DFT results

crystal  symmetry  method  V/N [Å3/atom]
LaBiPdS5  Pmc21  r2SCAN+rVV10  21.1